Task: estimate the LAK on r2SCAN geometries result for an O atom (bonded to 3 Ga; to 1 In and 3 Ga without the defect; 3.61 Å from the defect) at interstitial H (charge -1; as a hydroxyl; nearest metals Ga at 2.5 Å, Ga at 2.6 Å, Zn at 2.6 Å, In at 2.7 Å and Ga at 2.8 Å) in amorphous InGaZnO4 (cooled at 270 K/ps) (remark: such values missed their lab check; a learned potential made the glass; it may ionize in a larger cell; metals trap two of the electrons, and in HSE06 such forms are almost never as stable as charge +1; includes a lasting rearrangement of the glass).
Answer: quadrupole coupling C_Q of ¹⁷O 3.12 MHz